DFT-PBEsol gives Y7Ir2Te2 [Imm2, orthorhombic] an average volume per atom of 26 Å^3/atom. GFN1-xTB (tight binding) predicts that Pb4Bi4Se5Te5 [Pm] (+2.4% biaxial strain in the (001) plane) has a strain energy per atom of 6.437 meV per atom and an average in-plane normal stress (+ tensile, − compressive) of 1.527 GPa. DFT-PBEsol gives hcp Mg [P6_3/mmc, hexagonal] (remark: doubtful) a density of electronic states g(E) within roughly 0.2 eV on either side of the Fermi level of 0.376 states/eV per atom. PET-OMat-S (machine-learned potential) predicts that GdAgGe [P6_3/mmc, hexagonal] has a bulk modulus B0 of 73 GPa. hybrid DFT (HSE06) predicts that Cd2GeSiN4 [I-42m] (+3% biaxial strain in the (001) plane) has a theoretical Eg of 1.6 eV. DFT (r2SCAN) gives Ga7P2As2Sb3 [R3m] a density of 5.144 g/cm3, an avg. NN distance rNN of 2.463 Å, an a of 4.109 Å, a lattice parameter c of 70.54 Å and a mean distance between the gallium site and the 4 closest atoms of 2.520 Å. DFT-PBEsol gives B2 PdAl (+0.8% biaxial strain parallel to (001)) (remark: doubtful: the k-mesh, or the interpolation on it, may be too coarse) a strain energy per atom of 0.305 meV per atom and an average in-plane normal stress (+ tensile, − compressive) of 0.687 GPa. hybrid DFT (HSE06) predicts that LiSn2Cl5 [P1] has a theoretical lowest direct bandgap of 3.543 eV.